Calculated properties

Compound; Space group; Method; Real dielectric function ε1(633 nm); Imaginary part of the relative permittivity at 633 nm
IrSr3Ba; Cmcm, no. 63; r²SCAN+rVV10; -1.9; 9.2
In3Zn2Sr3; Cmcm, no. 63; r2SCAN; -4.0; 17
Ca3Ni3In; Cmcm; r2SCAN; -5.0; 15
GaAg3Sr2; Pmm2, no. 25; r2SCAN; -9.6; 9.5
RhNiLaB2C; I-4m2, no. 119; r2SCAN; 4.0; 19
Ca2YAg2; P4/mbm; r2SCAN; -10; 12
Nb3C2P; P63/mmc; r2SCAN; -3.8; 25
TaSc2Ca3N6; C2/m, no. 12; r2SCAN; 8.5; 1.6
BaSrPd2; Amm2; r2SCAN; 1.6; 9.8
Ta2NbRh3; Pmma; r2SCAN; -2.6; 26
SbTe2; P-3m1, no. 164; r²SCAN+rVV10; 21; 9.5
CeBi2O4Te; P4/mmm; r²SCAN+U; 11; 5.7